Simulation summary

r2SCAN meta-GGA run on Zn4GaPS4 in #82 finished: calculated E_gap = 2.22 eV
HSE06 hybrid DFT run on Mg2NF in I41/amd finished: calculated E_gap = 3.63 eV
an optimally tuned hybrid with spin-orbit coupling run on TlGaCl4 in #88 finished: calculated E_gap = 6.59 eV
HSE06 hybrid DFT run on LiInSeS in Pmm2 finished: calculated E_gap = 2.29 eV